{"compound": "CoPt2Cu3", "space_group": "Pmmm", "system": "+0.5% biaxial strain in the (001) plane", "method": "EAM (force field)", "energy relative to the unstrained cell [meV/atom]": 0.457, "mean in-plane stress, positive in tension [GPa]": 1.195}
{"compound": "Y3ZrAs4", "space_group": "Cmmm", "method": "HSE06", "computed band gap [eV]": 0.00}
{"compound": "CdPb₃Te₄", "space_group": "R3̄m, No. 166", "system": "-2.4% biaxial strain in the (0001) plane", "method": "PET-MAD-S 1.6 (machine-learned potential)", "energy relative to the unstrained cell [meV/atom]": 6.925, "mean in-plane stress, positive in tension [GPa]": -1.408}
{"compound": "Ta3FeNi", "space_group": "Cmme", "method": "vdW-DF2", "density of states within about 0.4 eV of the Fermi level [states/eV per atom]": 0.868, "spin polarisation near the Fermi level [%]": -5.94, "largest spin moment on one atom [μB]": 1.696}
{"compound": "Pt₆Sr₂Si", "space_group": "C2/m, No. 12", "system": "+1.5% uniaxial strain along [100]", "method": "HSE06", "density of states within about 0.2 eV of the Fermi level [states/eV per atom]": 0.234, "energy relative to the unstrained cell [meV/atom]": 2.029, "uniaxial stress, positive in tension [GPa]": 2.266}
{"compound": "eta-Sn₄Au", "space_group": "Ccce, No. 68", "method": "MS-PBEl", "computed band gap [eV]": 0.00}
{"compound": "SbScO3", "space_group": "R3m", "method": "r2SCAN", "volume [Å³/atom]": 14.9}
{"compound": "Ti₂RuO₆", "space_group": "P312, No. 149", "system": "+0.75% biaxial strain in the (0001) plane", "method": "PBEsol+DMFT", "computed band gap [eV]": 0.00}
{"compound": "NbCu7", "space_group": "Fm-3m", "system": "+0.8% biaxial strain in the (001) plane", "method": "r2SCAN", "spin polarisation near the Fermi level [%]": 36.80}
{"compound": "FePdS2", "space_group": "P-6m2", "system": "-1% uniaxial strain along [0001]", "method": "MACE-MPA-0 (machine-learned potential)", "volume [Å³/atom]": 15.3}
{"compound": "Mo₃Ba₂O₈", "space_group": "C2/m, No. 12", "method": "PBEsol+DMFT", "largest lasting moment of a d shell in the paramagnet [μB]": 2.580, "largest instantaneous moment of a d shell [μB]": 2.806}
{"compound": "VRhAuZn", "space_group": "I-4m2", "method": "BEEF-vdW", "volume [Å³/atom]": 15.0}
{"compound": "CuV₂Si", "space_group": "Ama2, No. 40", "method": "PBEsol", "volume [Å³/atom]": 12.6}
{"compound": "Au₃Co₃Mn₂", "space_group": "Pmmm, No. 47", "method": "MACE-MPA-0 (machine-learned potential)", "remark": "without LO-TO splitting", "top optical phonon [cm-1]": 222}
{"compound": "SrTe3", "space_group": "P-421m", "system": "at 1 GPa", "method": "HSE06", "lattice constant a [Å]": 7.796, "lattice constant c [Å]": 4.232, "density [g/cm³]": 6.074, "mean distance to the nearest neighbour [Å]": 2.961, "shortest distance from Sr to its first shell of neighbours [Å]": 3.497, "longest distance from Sr to its first shell of neighbours [Å]": 4.232}
{"compound": "W5Co2Ni5", "space_group": "C2/m", "method": "vdW-DF-C09", "density of states within about 0.4 eV of the Fermi level [states/eV per atom]": 0.962}